DFT results

According to transition-state theory on HSE06-D3(BJ)//r2SCAN+rVV10, the reaction O-H* + AlEt3 → O-AlEt2* + C2H6 (AlEt3 = triethylaluminium) at a full inhibitor layer of (dimethylamino)trimethylsilane (bound by SiMe3(NMe2) + H* → SiC3H9* + C2H7N; 2.8 per nm²) on amorphous SiO2 surface with an OH density of 4.1 nm⁻² (1.45 nm² cell, gas at 10 Pa) (remark: not checked against measurements; one patch of a glass that a learned potential made; the slab has a lower form; with estimated vibrations) has an Arrhenius activation energy for reaction from the adsorbed state (250 °C) of 1.72 eV, a log k (base 10, k in s⁻¹) for the surface reaction from the adsorbed state at 250 °C of -6.6, a log10 of the rate constant of the reverse reaction in s⁻¹ at 250 °C of -19.0 and a log10 of the reactive uptake coefficient at 250 °C of -18.0.